Simulation summary

[r²SCAN+SOC + Boltzmann transport with a constant relaxation time] tetragonal GaZr2 [I4/mcm], cell and coordinates from the r²SCAN meta-GGA (remark: the same calculation in r2SCAN missed its lab check on Hall coefficients for a constant mean free path): weak-field ordinary Hall coefficient at 295 K with the magnetic field along the a axis = 1.07 ×10⁻¹⁰ m³/C, RH (ordinary, B → 0, B ∥ c, T = 295 K, negative if electron-like) = 4.04 ×10⁻¹⁰ m³/C, ordinary Hall effect (OHE) coefficient averaged over orientations at 295 K (weak field, negative for electrons) = 2.06 ×10⁻¹⁰ m³/C
[RPBE//rev-vdW-DF2] MoO2Br2 adsorbed on the Mo(110) surface (remark: the same calculation in rev-vdW-DF2 missed its lab check): energy of adsorption (negative = exothermic) = -3.30 eV, formation energy w.r.t. Mo(s) + HBr(g) + H2O(g) + H2(g) = -4.18 eV
[DFT-r2SCAN] 180° DW on (100) in o-Hf0.5Zr0.5O2 (Pca21), with the tetragonal pattern reversed and the polar layers in register, cations ordered in planes that alternate along c, at +2% biaxial strain across the polar axis (remark: not checked against measurements): EDW = 361.3 mJ/m², barrier for the whole wall to move one step with oxygen crossing the cation plane = 28.3 mJ/m², wall polarization change ΔP, with oxygen crossing the cation layer = 145.3 μC/cm²
[r²SCAN on HSE06 geometries] monoclinic HfO2 [P21/c], complex of a substitutional silicon impurity at the hafnium site and a substitutional carbon impurity at the oxygen site, charge +1, spin 1/2, on the O site with 4 Hf at a mean 2.20 Å, about C1 symmetry, nucleus: O with 3 Hf at 2.01 to 2.13 Å, 3.13 Å from the atom with the most spin (remark: this charge is never the stable one): ¹⁷O quadrupole coupling constant = 0.45 MHz, atomic spin population (Voronoi partitioning) = 0.014 electrons
[DFT-HSE06] tetragonal Au2LaSi2 [I4/mmm], cell and coordinates from the r²SCAN meta-GGA: G/A (ballistic) across (001) = 0.425 ×10¹⁵ S/m², G/A (ballistic) across (100) = 0.424 ×10¹⁵ S/m², G/A (ballistic) across (110) = 0.413 ×10¹⁵ S/m², G/A (ballistic) across (101) = 0.428 ×10¹⁵ S/m², G/A (ballistic) across (111) = 0.419 ×10¹⁵ S/m²
[PBE0-D3(BJ)/SMD//B3LYP-D4 with no outer waters] aqueous conversion of [Ni(C4H5NO4)(H2O)3] (octahedral, triplet, ligand bound by 1 amine N and 2 carboxyl O) to [Ni(C4H5NO4)(H2O)4] (octahedral, triplet, ligand bound by 1 amine N and 1 carboxyl O), balanced by liquid water; ligand, in any protonation state: iminodiacetate (remark: not checked against measurements): ΔG°(25 °C) = 33.1 kJ mol⁻¹
[DFT-HSE06] B3 AlP, sodium at an interstitial site: nearest-neighbor Na-Al distance (charge state +1) = 2.56 Å
[PBEsol ΔSCF on r²SCAN+rVV10 geometries] Si(100)-(2×1), with one H on each dimer atom, C atom (in C4F5; bonded to 2 F and C; 3.4 Å above the adsorbate-free surface's top heavy atom) of reacted hexafluorobutadiene (split into C4F5 (on Si) and F (on Si)), coverage 0.85 per nm² (remark: its lab check passed, but had no case like this; other products may be lower; less sure, as electrons probably drifted into a level that the hole pulls down): C 1s core-electron binding energy (CEBE) from the adsorbate-free substrate's vacuum level on a scale anchored to one measured line = 293.65 eV